DFT results

| Compound | Symmetry | System | Functional | Remark | Hole mass (harmonic mean over directions) [m_e] |
|---|---|---|---|---|---|
| Sn4SSe7 | Cm | sheet, 2-layer-thick film | DFT (PBEsol) | - | 0.328 |
| Mo3S2Se3Te | Cm | sheet, 2-layer-thick film | r²SCAN+D3(BJ)-ATM+SOC | doubtful | 1.918 |
| Ba2SrCaO4 | P4/mmm | - | DFT (PBEsol) | doubtful | 0.839 |
| BaScCuSe3 | Cmcm | - | DFT (r2SCAN) | - | 0.469 |